Calculated properties

a-SiO2 with an OH site density of 4.1 sites/nm², reaction BuNH2 → C4H10N* + H* (by N-H scission, opening one of the surface's Si-O bonds; BuNH2 = butylamine), 1.45 nm² cell
functional: r²SCAN+rVV10
remark: one patch of a glass that a learned potential made; the slab has a lower form
dTS(H–O) of the bond formed in the reaction: 1.31 Å
dTS(N–Si) of the bond formed in the reaction: 1.78 Å
dTS(N–H) of the bond cleaved in the reaction: 1.22 Å
dTS(O–Si) of the bond cleaved in the reaction: 2.53 Å
lower bound on the imaginary frequency of the transition state: 849 cm^-1

clean (110)-oriented RuO2 surface, reaction aniline → C6H6N* + H* (by C-H scission), 1.18 nm² cell
functional: r²SCAN+rVV10
remark: r2SCAN+rVV10's magnetism here may be an artefact
dTS(H–O) of the bond formed in the reaction: 1.24 Å
dTS(C–H) of the bond cleaved in the reaction: 1.40 Å
lower bound on the imaginary frequency of the transition state: 1359 cm^-1

Ru(0001)-(2×2)-O surface (0.25 ML, hcp sites), reaction MeOH → OMe* + H* (dissociative adsorption), 1.01 nm² cell
functional: r²SCAN+rVV10
d(H–O) at the TS (bond cleaved): 1.48 Å
lower bound on the imaginary frequency of the transition state: 97 cm^-1

a-Al2O3 with an OH site density of 7.2 sites/nm², reaction C4H10O3P* + H2 → BuPO3H2 + H* at a full inhibitor layer of butylphosphonic acid (bound by BuPO3H2 + OH* → PC4H10O3* + H2O; 5.4 per nm²), 1.11 nm² cell
functional: r²SCAN+rVV10
remark: one patch of a glass that a learned potential made; the reference surface relaxed to a lower form; the slab has a lower form
dTS(H–O) of the bond formed in the reaction: 1.18 Å
dTS(H–Al) of the bond formed in the reaction: 1.69 Å
H-H distance at the transition state, for a bond that the reaction breaks: 1.05 Å
shorter of the two scissile oxygen–aluminum bond distances at the transition state: 1.79 Å
oxygen–aluminum distance in the transition state for the longer of the two such bonds broken in the reaction: 2.17 Å
lower bound on the imaginary frequency of the transition state: 659 cm^-1